Simulation summary

* V_O–NH complex near the o-HfO2(100)/a-SiO2 interface, 0.3 Å into the orthorhombic HfO2 from interface 1: HSE06 hybrid DFT (remark: one site in one model; not checked against measurements) binding energy (positive if bound) relative to a free NH radical (charge 0 before and after) 6.24 eV, binding energy (positive if bound) relative to a free NH radical (Fermi level at mid-gap of orthorhombic HfO2) 4.73 eV, binding energy (positive if bound) relative to a free NH radical (Fermi level at the CBM of orthorhombic HfO2) 4.35 eV
* S vacancy with added NH near the interface of amorphous Al2O3 on single-layer MoS2, 1.5 Å into the monolayer MoS2 from interface 1: HSE06+D3(BJ) (remark: one site in one model; the passivant doesn't stay bonded at the defect; not checked against measurements) binding energy (positive if bound) relative to a free NH radical (charge +1 before and after) 6.67 eV, binding energy (positive if bound) relative to a free NH radical (Fermi level at the VBM of monolayer MoS2) 6.82 eV